Simulation summary

According to r²SCAN, interstitial Li at the Lomer edge dislocation in C (Fd-3m) (Burgers vector 1/2⟨110⟩, line along ⟨110⟩, glide plane (001), core structure: 5/7 ring, one defect per 10.1 Å of line) (remark: the crystal between the cell's cores is strongly sheared) has a d_min(Li–X) in bulk, X = any neighboring atom, charge state +1 of 1.63 Å and a Löwdin partial charge of Li in the bulk for the +1 charge state of 0.83 e.